Calculated properties

Zr₃Mn₂Pd (space group P4/mmm) by r2SCAN → reflectance (450 nm) 45 %, reflectance (550 nm) 54 %, reflectance (633 nm) 55 %, reflectance (650 nm) 55 %
Cu₆AgGa (space group P6̄m2) by r2SCAN → reflectance (450 nm) 59 %, reflectance (550 nm) 72 %, reflectance (633 nm) 82 %, reflectance (650 nm) 83 %
ordered Mg₀.₈Zn₀.₂Au (space group P4/mmm) by r2SCAN → reflectance (450 nm) 86 %, reflectance (550 nm) 86 %, reflectance (633 nm) 83 %, reflectance (650 nm) 84 %
Rh8Ir2Pt (space group C2/m) by r2SCAN → reflectance (450 nm) 78 %, reflectance (550 nm) 82 %, reflectance (633 nm) 81 %, reflectance (650 nm) 81 %